Computed values

Task: estimate the r2SCAN+U result for cotunnite-type MnF2 (space group Pnma).
Answer: largest atomic moment 4.32 μB, magnetisation 0.00 T and lead of parallel spins over the best other order -11 meV per magnetic atom
In experiments on MnF2 (rutile, P42/mnm), the ordered moment is 5 μB (for Mn).

Q: What does the learned potential PET-MAD, at its own relaxed structure and not DFT's give for GaGe (space group Cmce)?
A: The volume in a learned potential, at its own relaxed structure is 21.37 Å³ per atom, the formation energy in a learned potential, at its own relaxed structures is 0.044 eV per atom and the energy above rivals in a learned potential, at its own relaxed structures is 48 meV per atom.

Task: estimate the DFT-r2SCAN result for Ba₂Ga₂Se₅ (space group Pbca).
Answer: density 5.08 g/cm³ and cohesive energy 4.02 eV/atom

Task: estimate the DFT-PBEsol result for Mn₃Al₂C (space group P4₁32).
Answer: largest atomic moment 1.49 μB, magnetisation 0.87 T, size of the spin polarisation at Fermi level 14 % and lead of parallel spins over the best other order 47 meV per magnetic atom

Task: estimate the r2SCAN+rVV10 result for Nb₂MoTe₄ (space group P-1).
Answer: density 7.92 g/cm³, energy above competing phases 109 meV/atom, cohesive energy 4.58 eV/atom and states at Fermi level 0.41 per eV per atom

Task: estimate the DFT-HSE06 result for CaSi₂P₂O₂ (space group Fdd2).
Answer: theoretical least direct gap 3.03 eV

Task: estimate the DFT-r2SCAN result for Al₂HfN₃ (space group P3m1).
Answer: volume 10.9 Å³/atom

Q: What does DFT-r2SCAN give for ScWGe₂ (space group Pnma)?
A: The energy of formation is -0.39 eV/atom.

Task: estimate the r2SCAN+rVV10 result for MgTeO₃ (space group R-3).
Answer: net moment 0.00 μB/atom

Q: What does r2SCAN+rVV10 give for colquiriite LiCaAlF₆?
A: The net moment is 0.00 μB/atom.

Q: What does r2SCAN+U give for Ni₂MoO₆ (space group P-1)?
A: The largest atomic moment is 1.64 μB, the magnetisation is 0.00 T and the lead of parallel spins over the best other order is -14 meV per magnetic atom.

Task: estimate the DFT-r2SCAN result for Sc₂Co₃Ni₅ (space group C2/m).
Answer: density 7.35 g/cm³, energy above competing phases 60 meV/atom, cohesive energy 4.80 eV/atom and states at Fermi level 0.75 per eV per atom